GaCo2Sm2 [Immm], element: Ga
functional: PBEsol
V_zz(Ga): 7.62 10²¹ V/m²
asymmetry parameter of the electric field gradient at the gallium site: 0.58
nuclear quadrupole coupling constant (NQCC) of gallium-69: 31.51 MHz
⁶⁹Ga NQR frequency: 16.61 MHz